Calculated properties

DFT (r2SCAN) predicts that non-polar orthorhombic (Pbcn) HfO2 with Al on 12.5% of the cation sites, Ce on 6.25% of the cation sites and compensating vacancies on 3.12% of the O sites (stress-free, one quasi-random Hf26Al4Ce2O62 cell) (remark: not checked against measurements) has a ΔE vs. Pca2_1 of 13.6 meV per formula unit.
scalar-relativistic r2SCAN predicts that an isolated pair of neutral Xe and Pt atoms (lowest electronic state found, relative to the separate atoms) (remark: not checked against measurements; lacks spin-orbit coupling, which matters here) has an E_int at R = 2 Å of 2.134 eV, an E_int at R = 2.2 Å of -0.003 eV and an E_int at R = 2.4 Å of -0.504 eV.
DFT (r2SCAN) predicts that carbon replacing silicon in beta-N₄Si₃ (uncharged) has a C off-site displacement Δr of 0.03 Å.
hybrid DFT (HSE06) gives a Si atom (bonded to 1 O at 1.64 Å, 1 N at 1.74 Å and 2 Si at 2.37 to 2.38 Å; 1.4 Å from the defect's centre; 1.1 Å into the amorphous Si4O5N2 from the interface) at an O vacancy (charge 0; 1.3 Å into the amorphous Si4O5N2 from the interface) in a stack of Si₄O₅N₂/Si(001) interface (remark: one small model of the interface) an IAO partial charge on Si in the ground state of 0.80 e.
hybrid DFT (HSE06) predicts that Li on Hf's site in monoclinic HfO2 (P21/c) (net spin 1 μB at charge -2 and 0 μB at charge -3) (remark: one charge is never the lowest (negative U); such barriers missed their lab check, and real ones can be far lower) has a classical electron-capture energy barrier from the crossing of the configuration-coordinate curves, initial charge -2 of 1.52 eV.
optB88-vdW//rev-vdW-DF2 gives the reaction cyclo[CH(SiCl2)CHCHCHCH]* → (Cp)* + SiCl2* on Si-terminated C54-TiSi2(111) (remark: not checked against measurements; the surface itself rearranges) a ΔE_rxn (species adsorbed separately) of -0.11 eV.
r2SCAN+rVV10 predicts that the reaction O-SiH3* + H2O2 → O-SiH2(OOH)* + H2 (co-reactant's ligand exchange; following O-H* + SiH3(NiPr2) → O-SiH3* + HNiPr2; the grafted Si is bonded to one O of the surface) on OH-terminated α-cristobalite SiO₂(101), 4.9 single SiOH/nm² (lateral cell area of 1.63 nm²) (remark: this method missed its lab check on barriers; a lower path may exist) has an activation energy with respect to the adsorbed reactant of 1.20 eV, an energy of the transition state above the separated reactants of 0.47 eV and an Eb,rev referenced to the adsorbed products of 1.62 eV.
ωB97M-V//ωB97X-D3(BJ) gives the gas-phase dissociation InMe3(CO)⁺ → InMe3⁺ + CO (remark: not checked against measurements) a ΔE of dissociation at 0 K of 0.33 eV.
ωB97X-D3(BJ) gives gaseous Ti(SiH3)(OMe)3⁻ (doublet, anion of: trimethoxo(silyl)titanium) a minimum Hirshfeld spin population on a single methoxide ligand of 0.01 and a highest sum of Hirshfeld atomic spin populations over one methoxido ligand of 0.05.
TASK on r2SCAN geometries gives P-doped 3C-SiC (F-43m, 4.5×10²⁰ cm⁻³, 0.926% of Si sites substituted) (periodic dopants in charge state q = 0, undoped lattice parameters from r2SCAN, w/o SOC) (remark: the same calculation in HSE06 missed its lab check) a calculated ΔEg (undoped host, same electron density, jellium background) of -0.014 eV, an optical mass of the pristine host at the same free-electron density with compensating jellium of 0.308 mₑ and an unscreened plasma frequency of the undoped host with the same number of electrons in a jellium background of 1.42 eV.
r2SCAN+rVV10 predicts that the reaction Hf(NMe2)3* → Hf(NMe2)2* + NMe2* (further dissociation; following Hf(NMe2)4 → Hf(NMe2)3* + NMe2*; the grafted Hf is bonded to three Ge of the surface) on bare Ge(100), with buckled dimers (p(2×2)) (1.28 nm² cell) (remark: not checked against measurements) has a net energy change on reaction, ΔE of 2.01 eV and a ΔEr to the product at the lowest-energy site found of 1.25 eV.
r2SCAN ΔSCF predicts that an In atom (neighbours O at 2.03, 2.11, 2.17 and 2.23 Å; H at 2.02 Å; nearest metal In at 3.14 Å; 2.02 Å from the defect) at an O vacancy holding one H (charge +1; as H on metal; the missing O was bonded to 3 In; nearest metals In at 2.1 Å, In at 2.1 Å, In at 2.2 Å, Zn at 2.9 Å and Ga at 3.4 Å) in amorphous InGaZnO₄ generated with a cooling rate of 3 K/ps (remark: not checked against measurements; a learned potential made the glass; without the cell's charged background, about 0.2 eV higher per unit of positive charge) has an In 3d core-level binding energy shift relative to the In average in the defect-free film of 0.67 eV.